Computed values

- film of tetragonal TiSb2(112) on wurtzite-derived Mg2PN3(100): r2SCAN+rVV10 minimum interfacial distance 2.17 angstrom, interfacial dipole 2.57 eV
- P42/mnm MoO2(100) on I-42m NiSi3P4(102): r2SCAN+rVV10 minimum interfacial distance 1.64 angstrom, interfacial dipole 1.22 eV
- film of L12 Ni3Si(110) on rhombohedral CuAlO2(01-12): r2SCAN+rVV10 minimum interfacial distance 2.02 angstrom, interfacial dipole 0.65 eV
- film of tetragonal TaRu(101) on cubic BaZrO3(100): r2SCAN+rVV10 minimum interfacial distance 2.06 angstrom, interfacial dipole 2.09 eV
- film of ζ-Fe2N-type W2C(101) on tetragonal Zr3GeO8(101): r2SCAN+rVV10 minimum interfacial distance 2.02 angstrom, interfacial dipole 0.99 eV
- film of cubic Co2MnSi(110) on cubic Co2MnGa(110): r2SCAN+rVV10 minimum interfacial distance 2.36 angstrom, contact potential difference Φ(Co2MnSi) − Φ(Co2MnGa) -0.03 eV
- P6/mmm SrPd5(0001) on P-3m1 TiS2(0001): r2SCAN+rVV10 minimum interfacial distance 2.35 angstrom, interfacial dipole -1.88 eV
- Fm-3m InTe(100) on P63/mmc Zr2N2S(0001): r2SCAN+rVV10 minimum interfacial distance 2.29 angstrom, interfacial dipole -0.09 eV
- film of hexagonal Ti2AlC(0001) on cubic CdSe(110): r2SCAN+rVV10 minimum interfacial distance 2.49 angstrom, interfacial dipole 0.17 eV
- Pnma Ni2Si(101) on R-3m RbPrSe2(0001): r2SCAN+rVV10 minimum interfacial distance 3.29 angstrom, interfacial dipole 2.68 eV
- film of hexagonal LaGa2(0001) on hexagonal MoTe2(0001): r2SCAN+rVV10 minimum interfacial distance 3.23 angstrom, interfacial dipole -1.24 eV
- film of tetragonal Zr5Te4(100) on monoclinic InTaO4(110): r2SCAN+rVV10 minimum interfacial distance 2.11 angstrom, interfacial dipole -0.63 eV
- film of TiSi2(111) (Fddd) on cubic La2O3(110): r2SCAN+rVV10 minimum interfacial distance 1.68 angstrom, interfacial dipole 2.52 eV
- I41/amd MoB(001) on I-42m Cu2CdSnTe4(001): r2SCAN+rVV10 minimum interfacial distance 2.07 angstrom, interfacial dipole -0.13 eV
- film of body-centered cubic Na(111) on orthorhombic AgCu2PS4(110): r2SCAN+rVV10 minimum interfacial distance 2.73 angstrom, interfacial dipole -1.04 eV
- C2/m Ga2O3(100) on Fd-3m C(111): r2SCAN+rVV10 minimum interfacial distance 1.41 angstrom
- film of antifluorite Ir2P(111) on monoclinic Zn3Mo2O9(001): r2SCAN+rVV10 minimum interfacial distance 2.11 angstrom, interfacial dipole 0.09 eV
- P4/mmm FePt(101) on R-3m MgB9N(0001): r2SCAN+rVV10 minimum interfacial distance 2.21 angstrom, interfacial dipole 0.39 eV
- P42/mnm RuO2(101) on I4/mmm Bi2O2Se(112): r2SCAN+rVV10 minimum interfacial distance 2.33 angstrom, interfacial dipole 0.80 eV
- film of rhombohedral SrSn2As2(0001) on cubic ZnS(110): r2SCAN+rVV10 minimum interfacial distance 2.77 angstrom, interfacial dipole -0.77 eV
- film of cubic Ir(100) on tetragonal Sr2ZnN2(001): r2SCAN+rVV10 minimum interfacial distance 3.47 angstrom, interfacial dipole 3.81 eV
- I4/mmm WSi2(001) on I41/a NbO2(101): r2SCAN+rVV10 minimum interfacial distance 1.67 angstrom, interfacial dipole 0.92 eV
- film of cubic TiIr3(100) on t-ZrO2(100): r2SCAN+rVV10 minimum interfacial distance 1.99 angstrom, interfacial dipole 2.15 eV
- film of CaF2-type NiSi2(110) on orthorhombic BiTaO4(010): r2SCAN+rVV10 minimum interfacial distance 3.32 angstrom, interfacial dipole 0.16 eV